Computed values

Q: What does DFT-PBEsol give for the (001) surface of rock-salt SnSb [Fm-3m] (6.1 Å film)?
A: The DOS near EF (about ±0.2 eV) is 0.447 states/eV per atom.

Task: estimate the DFT (r2SCAN) result for the MoPt2-type Pt₂V (010) surface (5.7 Å thick film).
Answer: DOS near EF (about ±0.2 eV) 1.311 states/eV per atom

Task: estimate the DFT-PBE result for a (100) film of CoAl6 (about 9 Å thick ({310} on the underlying cubic axes), with Cu for the outermost Al).
Answer: DOS near EF (about ±0.2 eV) 0.389 states/eV per atom

Task: estimate the DFT (LDA) result for CSi₉ [Imm2, No. 44].
Answer: DOS near EF (about ±0.2 eV) 0.037 states/eV per atom